First-principles data

P diffusion along the Σ11 (113)[1-10] symmetric tilt grain boundary in fcc Ir by r2SCAN (remark: this method missed its lab check) → segregation energy from its most stable site in bulk Ir (negative if bound) -0.98 eV